## isolated neutral Bi–Bi diatomic system, lowest electronic state found, head-on collision, by centre-of-mass energy
scalar-relativistic ωB97M-V results
remark: not checked against measurements
internuclear separation at closest approach for E = 300 eV: 1.100 Å
internuclear separation at closest approach for E = 1000 eV: 0.835 Å
internuclear separation at closest approach for E = 3000 eV: 0.620 Å